First-principles data

With r²SCAN+rVV10, we obtain for the 180° domain wall on (100) in tetragonal Pb0.833Ca0.167TiO3 (one random arrangement of 180 sites) a mean bond length of Pb (inside a domain) of 2.653 Å, a mean bond length of Ca (inside a domain) of 2.531 Å, a mean bond length of Ti (inside a domain) of 1.923 Å, a mean bond length of Pb (at the wall) of 2.825 Å, a mean bond length of Ca (at the wall) of 2.590 Å and a mean bond length of Ti (at the wall) of 1.923 Å.